Calculated properties

[rev-vdW-DF2] MoCl5 adsorbed on Mo(110)-(2×1)-O with 0.5 ML O in threefold hollows, adsorbed without dissociation, 0.89/nm² (remark: not checked against measurements; partly dissociated, with a bond stretched by over 18%; at best metastable, as a reacted form is lower in r2SCAN+rVV10): ΔE_ads (negative means binding) = -1.96 eV
[RPBE on rescaled rev-vdW-DF2 geometries] one N atom replacing one Si atom 0.6 Å under the Si-terminated (111) face of TiSi2 in the C54 structure, lattice parameters a < b < c, N moves off the lattice site on relaxation (remark: the same calculation in rev-vdW-DF2 missed its lab check on pure metals; the clean surface is partly reconstructed; metastable, as a structure with a displaced host atom lies lower): formation energy of substitutional N at the Si site relative to NH3(g) − 3/2 H2(g) and Si(s) = 1.02 eV
[DFT-LDA] perovskite (SrTiO3)_4 cell with 1 Sr missing and Ta occupying 2 of the Ti positions, lowest-energy configuration found, zero stress, space group C2, pseudocubic axes with a ≤ b ≤ c (remark: the same calculation in PBEsol on the r2SCAN+rVV10 structure missed its lab check): optical dielectric constant along the a axis = 5.84, ε∞ (E ∥ b) = 5.83, electronic (ion-clamped) permittivity along c = 5.82
[rev-vdW-DF2] CH3(ads) on Al3Ti(110) with Al termination: zero-point energy change on adsorption (ΔZPE) = 0.13 eV, Bader charge on the adsorbate (net) = -0.71 e, adsorption-induced work function change at a coverage of one adsorbate per 1.4 nm² = 0.11 eV, highest-frequency harmonic mode of the adsorbate = 3008 cm-1